Calculated properties

| Crystal | Space group | Case | Method | Remark | Result |
|---|---|---|---|---|---|
| HfO2(-111) (monoclinic, fluorinated surface, 18.3 F/nm²) | - | top Hf atom (originally bonded to already come out onto the surface, 6.3 Å from its site, and has 6 F) carrying 3 acac (the surface has 3 F fewer), reconstructed surface, 1.31 nm² cell | r2SCAN+rVV10 | crowded by its periodic images; the surface has many rebuilt forms, and lower ones may exist; the surface is metastable, as it has a lower form | Bader partial charge on the hafnium atom 2.83 e; Σq_Bader over the ligands -1.81 e; outward shift of the Hf atom -0.03 Å; d_min(Hf–surface) 2.10 Å; number of surface atoms still bonded to the Hf atom 2 |
| α-cristobalite SiO2(101) with 4.9 single silanols per nm² | - | etch step (*O)3SiCl + HF(g) + H2O(g) → (*O)3SiF + HCl(g) + H2O(g) (HF replacing Cl, with H2O as the proton's relay), 1.63 nm² cell | r2SCAN+rVV10 | - | change in perpendicular dipole moment per cell from the starting surface to the end of the step (positive towards the vacuum, any evolved gas removed) 0.05 e Å |
| α-alumina | - | C_O-H_i complex, charge +1, atom: C with 1 H at 1.08 Å, 1 O at 1.71 Å and 4 Al at 1.99 to 2.22 Å, part of the defect | HSE06 ΔSCF on r2SCAN geometries | such values missed their lab check | C 1s binding energy minus that of carbon substituting for aluminum in charge state +1 -7.35 eV |
| Si (silicon) | - | Mn_i, net spin moment: 4 μB for charge +1, 3 μB for charge 0 | r2SCAN + one-dimensional multiphonon theory with HSE06 coupling | from an extrapolated curve; near or past the s-wave limit, so it only shows fast capture; such values missed their lab check badly, and real capture can be far faster | σn (direct multiphonon, 300 K, q = +1) 3.9e-15 cm² |
| otherwise clean AlN(11-20) | - | reaction NH3(g) + H* → NH2* + H2(g) (exchange with a surface group; the molecule's H atom bonds to the surface group's H atom, and the rest of the molecule stays on the surface) at a surface Al atom, 1.07 nm² cell | r2SCAN+rVV10 | not checked against measurements; a higher saddle may lie on the way; the barrier may be largely the molecule's release from another site | activation barrier from the adsorbed state 1.70 eV; transition-state energy relative to the separated reactants -0.46 eV; Eb,rev referenced to the adsorbed products 0.58 eV |
| the (032) twin boundary in C54 TiSi2 | - | with a the shortest axis and c the longest | r2SCAN | not checked against measurements | grain boundary formation energy 1.231 J m-2; excess volume per unit area 0.11 Å |
| zinc-blende AlP | F-43m | Ti on Al's site | r2SCAN with HSE06 band edges | this method missed its lab check | highest thermodynamically stable charge state 1 e |
| the gas-phase dissociation SiMe3(acac) → SiMe3 + acac | - | acac: acetylacetonato | r2SCAN-D4//ωB97X-D3(BJ) | not checked against measurements | bond cleavage energy at 0 K 3.95 eV |